Simulation summary

compound; method; energy offset between the first and second valence bands [eV]
epsilon-gallium selenide; r2SCAN+rVV10; 1.10